{"formula": "SnPb₃Ge₂Si₂", "sg": "C2", "xc": "HISS", "remark": "doubtful: it includes the strain energy of another functional's geometry", "energy of mixing from Sn2GeSi and Pb2GeSi in the I212121 structure [meV/atom]": 0.945}